1. Heusler Ru2MnSi (Fm-3m): B3LYP heat of formation -0.51 eV/atom
2. Cs2Cd3Te4 (Ibam, orthorhombic): PBE0 heat of formation -0.88 eV/atom